amorphous SiO<sub>2</sub> with 4.1 OH/nm², band of the O-H stretch of hydrogen-bonded OH bonded to Si (the 2nd highest in wavenumber of 3 such; one mode per cell) at the reacting site after the step O-H* + SiMe2(NMe2)2 → O-SiMe(NMe2)2* + CH4, computational cell 1.5 nm² in area; r2SCAN+rVV10 (remark: one small patch, and a learned potential made the glass; the product may have lower forms); average length of the stretching bonds 0.982 Å; interatomic force constant along the bond axis, from the Cartesian Hessian 39.4 eV/Å²; H-bond contact distance between H and O 1.67 Å